Crystal  Case  Functional  Remark  Result
freestanding Hf0.5Zr0.5O2 membrane with (101) faces and 6 cation layers, derived from the tetragonal P42/nmc polymorph  indexed on a 3.6 × 3.6 × 5.2 Å cell, Hf and Zr in alternate planes, 1×2 cell, bare, doped with 2 La for Hf and 1 O vacancy per 90 Å² cell, dopants in the outermost cation layer at the face with the lower vacuum level before doping  r²SCAN+rVV10  not checked against measurements; the k-mesh can miss a band edge  ionisation energy at the face with the higher vacuum level before doping 7.29 eV; E_vac − E_VBM at the face with the lower vacuum level before doping 6.58 eV; EA at the face with the higher vacuum level prior to doping 2.69 eV; electron affinity on the side that had the lower vacuum level in the undoped film 1.98 eV; theoretical bandgap energy (counting any surface states) 4.60 eV
a free-standing (110) film of 6 cation layers cut from tetragonal (P42/nmc) Hf0.5Zr0.5O2  indexed on a 3.6 × 3.6 × 5.2 Å cell, Hf and Zr in alternate planes, with 1 × (3 O replaced by 2 N) on each face per 26 Å² cell  r²SCAN+rVV10  the same calculation in HSE06 missed its lab check; it may have no barrier to the lower form; only metastable; the k-mesh can miss a band edge  ionization energy from the bulk VBM at the surface with the higher vacuum level 8.39 eV; bulk-based ionization potential (IP) of the surface with lower E_vac 6.75 eV
freestanding ZrO2 membrane with (101) faces and 6 cation layers, derived from the tetragonal P42/nmc polymorph  indexed on a 3.6 × 3.6 × 5.2 Å cell, with 2 H2O taken up on each face, doped with 1 Ti for Zr per 45 Å² cell, dopants in the second cation layer  one-shot HSE06 on r²SCAN+rVV10 orbitals and geometries  not checked against measurements; sensitive to the arrangement of H; the k-mesh can miss a band edge  ionisation energy at the face closer to the dopants 7.56 eV; ionization energy (IE) on the side opposite the dopants 7.39 eV; EEA at the dopant-side face 2.23 eV; electron affinity Eea of the film face away from the dopants 2.06 eV; theoretical bandgap energy (counting any surface states) 5.33 eV
(110) slab in vacuum with 4 cation layers cleaved from bulk α-PbO2-type TiO2 (space group Pbcn)  Miller indices referred to a 4.5 × 5.5 × 4.9 Å cell, 2 HF adsorbed per 35 Å² surface cell on each side  r²SCAN+rVV10  the same calculation in HSE06 missed its lab check; sensitive to the arrangement of H; the k-mesh can miss a band edge  mean bulk-based ionization potential (IP) of the top and bottom surfaces 8.09 eV
freestanding ZrO2 membrane with (010) faces and 6 cation layers, derived from the polar oIII polymorph (Pca2_1)  P ∥ c, 4 H2O(ads) per face, 27 Å² cell  HSE06 on r²SCAN+rVV10 geometries  not checked against measurements; some molecules are loosely bound and turn easily; sensitive to the arrangement of H; the k-mesh can miss a band edge  average ionization potential of the two surfaces 8.70 eV; χ (mean of both faces) 3.08 eV
a free-standing (101) film of 6 cation layers cut from anatase (I41/amd) TiO2  2×1 cell, bare, doped with 1 Ce for Ti per 39 Å² cell, dopants in the second cation layer  r²SCAN+rVV10  not checked against measurements; the k-mesh can miss a band edge  ionisation energy at the face closer to the dopants 7.69 eV; ionization energy (IE) on the side opposite the dopants 7.70 eV; EEA at the dopant-side face 5.04 eV; electron affinity Eea of the film face away from the dopants 5.05 eV; theoretical bandgap energy (counting any surface states) 2.65 eV
a free-standing (-111) film of 6 cation layers cut from monoclinic (P21/c) ZrO2  bare, doped with 1 Ta for Zr and 1 N for O per 44 Å² cell, dopants in the second cation layer  one-shot HSE06 on r²SCAN+rVV10 orbitals and geometries  not checked against measurements; the k-mesh can miss a band edge  ionisation energy at the face closer to the dopants 7.52 eV; ionization energy (IE) on the side opposite the dopants 7.40 eV; EEA at the dopant-side face 2.62 eV; electron affinity Eea of the film face away from the dopants 2.50 eV; theoretical bandgap energy (counting any surface states) 4.90 eV
a free-standing (10-10) film of 4 cation layers cut from hexagonal (P-3m1) La2O3  indexed on a 3.9 × 3.9 × 6.1 Å cell, 2×1 cell, with 2 H2O taken up on each face per 48 Å² cell  HSE06 on r²SCAN+rVV10 geometries  not checked against measurements; sensitive to the arrangement of H; the k-mesh can miss a band edge  depth of the valence band maximum below the higher of the two surface vacuum levels 6.22 eV; depth of the valence band maximum below the lower of the two surface vacuum levels 6.01 eV; EA (higher-vacuum-level surface) 1.18 eV; E_vac − E_CBM on the side where the vacuum level is lower 0.97 eV; theoretical bandgap energy (counting any surface states) 5.04 eV
freestanding (110)-oriented rutile TiO2 (P42/mnm) film 6 cation layers thick  2×1, bare, 1 Si for Ti per cell (38 Å²), dopants in the cation layer just beneath the outermost one  one-shot HSE06 on r²SCAN+rVV10 orbitals and geometries  not checked against measurements; the k-mesh can miss a band edge  ionisation energy at the face closer to the dopants 8.31 eV; ionization energy (IE) on the side opposite the dopants 8.21 eV
vacuum-separated HfO2 (201) slab containing 8 cation planes and constructed from the antipolar orthorhombic structure (space group Pbca)  Miller indices referred to a 10.0 × 5.2 × 5.0 Å cell, 6 H2O adsorbed per 74 Å² surface cell on each side  r²SCAN+rVV10  the same calculation in HSE06 missed its lab check; some molecules are loosely bound and turn easily; sensitive to the arrangement of H; the k-mesh can miss a band edge  mean bulk-based ionization potential (IP) of the top and bottom surfaces 6.79 eV
freestanding Hf0.5Zr0.5O2 membrane with (001) faces and 6 cation layers, derived from the polar oIII polymorph (Pca2_1)  polar axis ∥ c, Hf–Zr alternating planes, 1×2 cell, 2(OH⁻ on +P face + H⁺ on −P face), 2 In on Hf and 1 V_O per 53 Å² cell, dopants at the −P surface, in its outermost cation layer  one-shot HSE06 on r²SCAN+rVV10 orbitals and geometries  not checked against measurements; includes a lasting rearrangement of the host; sensitive to the arrangement of H; the k-mesh can miss a band edge  surface ionization energy at the positive end of the polarization 7.37 eV; ionisation potential at the negatively polarised face 6.45 eV; electron affinity of the positive polar surface 3.21 eV; Eea (negatively polarised face) 2.29 eV; theoretical bandgap energy (counting any surface states) 4.17 eV
freestanding (100)-oriented rutile GeO2 (P42/mnm) film 6 cation layers thick  double-sided adsorption, 3 HF per side per (2×2) cell of 51 Å²  one-shot HSE06 on r²SCAN+rVV10 orbitals and geometries  not checked against measurements; sensitive to the arrangement of H; the k-mesh can miss a band edge  depth of the valence band maximum below the higher of the two surface vacuum levels 9.43 eV; depth of the valence band maximum below the lower of the two surface vacuum levels 8.90 eV; EA (higher-vacuum-level surface) 5.35 eV; E_vac − E_CBM on the side where the vacuum level is lower 4.82 eV; theoretical bandgap energy (counting any surface states) 4.08 eV